Computed values

With GGA-PBEsol, we obtain for a 4-atom Mg cluster on bare ZrN(100) (unreacted with the surface) (remark: the same calculation in r2SCAN+rVV10 missed its lab check; the program warned about an electronic state) an energy of the heaped or upright form less the flat-lying form of 1.52 eV. With rev-vdW-DF2, we obtain for a 3-atom Sn cluster on monolayer MoTe2 (unreacted with the surface) (remark: the same calculation in r2SCAN+rVV10 missed its lab check) an energy of the heaped or upright form less the flat-lying form of 0.21 eV.